Simulation summary

Ti3Te [Pm-3m, cubic] by HSE06 (remark: doubtful) => mean Fermi velocity ⟨vF⟩ 2.901 10⁵ m/s